Simulation summary

CsRb2Sb2Cl9 (P-3m1) | r2SCAN+rVV10 | minimum Sb–Cl interatomic distance: 2.50 angstrom | minimum Rb–Cl interatomic distance: 3.60 angstrom | minimum Cs–Cl interatomic distance: 3.72 angstrom
C6H7NO5 (P-1) | r2SCAN+rVV10 | minimum H–O interatomic distance: 1.01 angstrom | minimum H–N interatomic distance: 1.02 angstrom | minimum C–H interatomic distance: 1.08 angstrom | minimum C–O interatomic distance: 1.22 angstrom